Computed values

compound & space group & case & functional & remark & result \\
\hline
amorphous HfO$_2$ surface bearing 6.7 OH groups per nm² & - & reaction Hf(NMe2)4 → HfC8H24N4(H)* (in which the surface's O-H bond parts, with what it took from the surface in brackets; Hf(NMe2)4 = tetrakis(dimethylamido)hafnium) at a full inhibitor layer of aniline (bound by aniline + OH* → C6H6N* + H2O; 4.2 per nm²), less one molecule per cell,, simulation cell cross-section 1.19 nm² & ωB97M-V//r2SCAN+rVV10 & not checked against measurements; from a constrained structure, not a true saddle; one patch of a glass that a learned potential made & transition-state energy relative to the separated reactants -0.96 eV; activation barrier from the adsorbed state 0.14 eV; ΔE$_{TS}$ = E$_{TS}$(with inhibitor) − E$_{TS}$(without inhibitor), best site on each surface 1.69 eV \\
gas-phase dissociative electron attachment e⁻ + SnHMe3 → SnMe3⁻ + H & - & - & r2SCAN-D4//ωB97X-D3(BJ) & not checked against measurements & thermodynamic threshold (T = 0 K) 1.60 eV \\
Si & Fd-3m & cleavage through a sheet of Ga on Si sites in the (111) plane, 1.95 Ga per nm² or 1 per 4 primitive cells of the plane, neutral cell, cut between atomic planes 2.36 Å apart & r²SCAN & - & tensile stress across the cleavage plane when rigidly opened by 0.25 Å 16.3 GPa; tensile stress across the cleavage plane when rigidly opened by 0.45 Å 20.5 GPa; tensile stress across the cleavage plane when rigidly opened by 0.6 Å 21.1 GPa; tensile stress across the cleavage plane when rigidly opened by 0.65 Å 21.1 GPa; tensile stress across the cleavage plane when rigidly opened by 0.9 Å 19.4 GPa; tensile stress across the cleavage plane when rigidly opened by 1.4 Å 13.8 GPa \\
Gd-doped wurtzite Ga$_{0.75}$Sc$_{0.25}$N with Gd on 2.08% of cation sites & - & unstressed, disorder represented by a single Ga$_{35}$Sc$_{12}$GdN$_{48}$ quasirandom cell & r2SCAN+rVV10 & - & mass density 5.434 g/cm^3; effective frequency of polar phonons polarised perpendicular to c 538 cm-1; effective IR-active phonon frequency for E ∥ c 472 cm-1 \\
single gas-phase pair of neutral Ne and Se atoms & - & lowest-lying state found, measured from the free-atom dissociation limit & scalar-relativistic Hartree-Fock & not checked against measurements & pair potential V(r) at r = 1.6 Å 5.361 eV; pair potential V(r) at r = 1.8 Å 3.508 eV; pair potential V(r) at r = 2 Å 1.968 eV; pair potential V(r) at r = 2.2 Å 1.041 eV; pair potential V(r) at r = 2.4 Å 0.543 eV; pair potential V(r) at r = 2.6 Å 0.281 eV \\
monoclinic ZrO$_2$ (P21/c) alloyed with Lu and Nb at 3.12% and 3.12% of the metal sites, respectively & - & unstressed, disorder represented by a single Zr$_{30}$LuNbO$_{64}$ quasirandom cell & r²SCAN & not checked against measurements & direction-averaged optical permittivity 4.88 \\
BN & No. 216 & [110] tensile deformation with full transverse and shear relaxation & GGA-PBEsol & the same calculation in r2SCAN missed its lab check; in r2SCAN an instability sets in before the peak & tensile σ$_{ideal}$ (first true-stress peak) 89.4 GPa \\
W & Im-3m & Br trapped at a vacancy, vacancies in equilibrium, under 1 bar of Br2, if no compound forms & RPBE on rescaled r2SCAN geometries & not checked against measurements & base-10 logarithm of the solid solubility of bromine at 100 °C in atoms per matrix atom -69.6; base-10 logarithm of the solid solubility of bromine at 400 °C in atoms per matrix atom -40.2; base-10 logarithm of the solid solubility of bromine at 800 °C in atoms per matrix atom -26.5 \\
gaseous InBr2I & - & name: dibromoiodoindium & ωB97X-D3(BJ) & - & In–Br interatomic distance (central atom to ligand) 2.424 angstrom; distance between In and I 2.584 angstrom; ∠Br–In–Br 118 °; angle subtended at In by Br and I 121 ° \\
OH-terminated α-cristobalite SiO$_2$(101) bearing 4.9 single Si–OH groups per square nanometer & - & surface O atom (bonded to H and Si, and to Ti of the adsorbate; donating an H bond to O; level with the adsorbate-free surface's top heavy atom) beside intact adsorbed TiBr4, θ = 0.61 nm⁻² & r2SCAN+rVV10 & - & O–H bond length 0.98 angstrom; O–Si bond length 1.66 angstrom; d(O–Ti_ads) 2.24 angstrom; length of the hydrogen bond donated to oxygen, measured between H and the acceptor 2.18 angstrom \\
ALD surface step H$_2$* + Br* → HBr* + H* on Mo(110) with 3.6 nm⁻² of preadsorbed Br & - & cell cross-section 1.12 nm^2 & rev-vdW-DF2 & not checked against measurements & energy of reaction with all species adsorbed separately 1.35 eV \\
diffusion of Al along the fcc Cu Σ5 (210)[001] symmetric tilt GB & - & - & r²SCAN & this method missed its lab check & energy of substitutional Al relative to the lowest-energy Al configuration there 0.00 eV; E(Al_Cu + V_Cu pair) − E(most stable Al state there) 0.38 eV; energy of interstitial or interstitialcy Al above the most favourable Al configuration there 0.32 eV \\
N$_2$ adsorbed on Si-terminated PtSi(011) (axes b < a < c) & - & - & rev-vdW-DF2 & this method missed its lab check & ΔE$_{ads}$ (negative for stable adsorption) -0.11 eV; ΔE$_f$ [NH$_3$(g)/H$_2$(g) reference] 1.58 eV \\
Ga-doped wurtzite Al$_{0.67}$Sc$_{0.33}$N with Ga on 8.33% of cation sites & - & (0001) film, biaxial strain ε = -2%, one quasi-random cation arrangement in an Al$_{28}$Sc$_{16}$Ga$_4$N$_{48}$ cell & r2SCAN+rVV10 & the same calculation in HSE06 missed its lab check & calculated band gap (counting any defect levels) 3.93 eV \\
alpha-SnO & - & interstitial gold atom (Au$_\text{i}$), each chemical potential set to the energy per atom of the pure element & rev-vdW-DF2 with HSE06 band edges & an unsure finite-size correction; a lower state may be missing; not checked against measurements & midgap formation energy 2.46 eV; favoured charge state with the Fermi energy at the middle of the band gap 1 e \\
tetragonal (P42/nmc) ZrO2 with Gd on 12.5% of the cation sites, Ti on 6.25% of the cation sites and compensating vacancies on 3.12% of the O sites & - & stress-free, one quasi-random Zr26Gd4Ti2O62 cell & DFT-LDA & the same calculation in r2SCAN+rVV10 missed its lab check; the polar phase is strongly distorted & relative energy with respect to the ferroelectric Pca2_1 phase -45.9 meV per formula unit \\
inward diffusion of H at the Pt(111) surface & - & the most weakly bound atom of an adsorbed layer of 14.8 H atoms/nm² (7 per cell), with the others left on the surface, from its most stable site on the surface to that up to 2.15 Å deep & rev-vdW-DF2 & not checked against measurements & overall barrier height excluding zero-point energy 0.90 eV; ZPE correction to the activation energy 0.01 eV; attempt frequency at 300 °C 7.6e+12 s⁻¹ \\
gas-phase dissociative electron attachment e⁻ + TaCl4(OSiMe3) → TaCl4⁻ + OSiMe3 & - & - & r2SCAN-D4//ωB97X-D3(BJ) & not checked against measurements; a ground state's spin is unsure & thermodynamic threshold (T = 0 K) 3.15 eV \\
Ti-terminated rock-salt TiN(111) / CsCl-type RuAl(110) junction & - & from bottom to top, interface supercell of 10:6 surface cells, strain no more than 1.2%, close-packed rows 19° off those of the crystal before & r2SCAN + Landauer transport & this method missed its lab check on sharp joins of pure metals; an idealized interface & specific resistance (resistance × area) 1.55 fΩ m²; average reflection probability for electrons incident from the lower TiN 66.9 %; average electron reflection probability on incidence from the upper RuAl 68.0 %; G/A (Landauer) 0.4360 ×10¹⁵ S/m² \\
AB-type thermal ALD process for Ir on Ir(111) (A = Ir(C$_2$H$_4$)$_2$(acac), B = CH$_3$OH) & - & doses: 10 Pa for 2 s then 100 Pa for 10 s, with 5 s purges, acac: acetylacetonate & a mean-field microkinetic model on r2SCAN+rVV10//rev-vdW-DF2 (worse than guessing on published processes) & this model missed its lab check; the model has no sink for the precursor's carbon, so any that stays limits growth; unlimited, CVD-like growth from an endless supply of gas, with solid C favoured & net Ir loading per cycle at T = 400 °C 0.53 atoms/nm² \\
atomic F adsorbed on Al-terminated RuAl(100) precovered with 9.3 Al per nm² & - & cell cross-section 1.07 nm^2 & RPBE//rev-vdW-DF2 & the same calculation in rev-vdW-DF2 missed its lab check on clean surfaces & ΔE$_{ads}$ (negative for stable adsorption) -5.14 eV; adsorption energy relative to that on the clean surface (positive = destabilized) 0.42 eV \\
sapphire (Al$_2$O$_3$) & - & hafnium dopant on an aluminum site (Hf$_\text{Al}$), charge -1, atom: Al with 3 O at 1.81 Å, 2.7 Å from the defect & HSE06 ΔSCF on r2SCAN geometries & such values missed their lab check, which had only other elements & Al 2p XPS chemical shift relative to the defect-free host -1.93 eV \\
Ga$_2$O$_3$ with an amorphous structure & - & Ga atom (bonded to 6 O at 1.91 to 2.30 Å), non-defective cell, melt-quench realization 3 & HSE06 on r2SCAN geometries & such values missed their lab check; a learned potential made the glass & ⁷¹Ga quadrupole coupling constant (C_Q) 21.1 MHz \\
wurtzite AlN with Sc on 41.7% of the cation sites & - & stress-free, one quasi-random Al28Sc20N48 cell, single domain & r2SCAN+rVV10 & - & piezoelectric constant e$_{31}$ -0.79 C/m2; piezoelectric constant e$_{15}$ -0.21 C/m2; thin-film piezoelectric stress constant e31,f (clamped) -3.18 C/m2 \\